{"formula": "NbNi3", "sg": "Pmmn", "case": "(100) surface, 8.4 Å film", "xc": "r2SCAN+rVV10", "remark": "doubtful: it includes the strain energy of another functional's geometry", "surface energy γ [J/m²]": 2.69}
{"formula": "3R-ZrCl2", "sg": "R3m", "case": "sheet, 1 layer", "xc": "PET-OMat-S+D3(BJ) (machine-learned potential)", "enthalpy of formation [eV atom⁻¹]": -1.90}